## VRh2Pt (Ama2)
r2SCAN results
lattice constant a: 4.316 Å
lattice constant b: 9.431 Å
lattice constant c: 5.422 Å
density: 13.60 g/cm³
mean distance to the nearest neighbour: 2.658 Å
shortest distance between two atoms: 2.652 Å

## ZnCu$_8$La$_3$ (P3m1)
HSE12s results
density of states within about 0.4 eV of the Fermi level: 0.469 states/eV per atom

## Ni$_4$MgSb (F$\bar{4}$3m)
r2SCAN results
lattice constant a: 6.806 Å

## In2GaPAs2 (Pm), Sn substituting for As (site 4 of 4), 1 in 8
HSE06 results
remark: doubtful
net spin moment of the cell: 0.000 μB
largest spin moment on one atom: 0.000 μB

## AuK$_5$O$_2$Te (P4/mmm)
r2SCAN results
electron effective mass: 0.91 electron masses

## Hf$_2$PSe (R3m)
r2SCAN results
volume: 18.8 Å³ per atom

## CaSr$_2$BN$_3$ (P4/mmm), (110) facet, 13.0 Å thick
HSE06 results
surface energy: 0.50 J/m²

## Tl$_2$CuAgCl$_6$ (I4/mmm), (100) facet, 10.3 Å thick
r2SCAN results
mean distance to the nearest neighbour: 2.488 Å
distance between the film's outermost nuclei: 10.07 Å
shortest distance between two atoms: 2.209 Å

## BiSnAu$_2$ (Pmmn), (100) facet, 8.8 Å thick
WC results
remark: doubtful
density of states within about 0.2 eV of the Fermi level: 0.463 states/eV per atom

## AlIn$_7$Sb$_8$ (Amm2), neutral missing antimony atom (site 4 of 4), 32-atom supercell, referenced to the pure elements
AM05 results
remark: doubtful: it includes the strain energy of another functional's geometry
formation energy: 2.75 eV

## IrCs$_3$O$_4$ (I4/mmm), platinum incorporated on the iridium sublattice, 1 out of 4
r2SCAN results
calculated widest gap near the Fermi level: 0.575 eV
calculated gap between filled and empty levels: 0.575 eV

## Cr$_5$KS$_8$ (C2/m), neutral native potassium interstitial, 28-atom supercell, referenced to the pure elements
SCAN+rVV10 results
remark: not the ground state; doubtful: it includes the strain energy of another functional's geometry
formation energy: 0.43 eV

## CrS$_2$ (R3m), freestanding sheet, 1-layer-thick film
HSE06+D3 results
cleavage energy: 0.33 J/m²

## SnNiCuAg (R$\bar{3}$m)
PET-OMat-S (machine-learned potential) results
volume: 15.3 Å³ per atom

## Pt$_7$Sc (Fm$\bar{3}$m), neutral oxygen interstitial, 32 atoms per supercell
r2SCAN results
largest shift of a host atom: 0.290 Å

## CaGeSeO$_6$ (P312), (11$\bar{2}$0) facet, 4.9 Å thick
HISS+SOC results
calculated smallest direct gap: 5.560 eV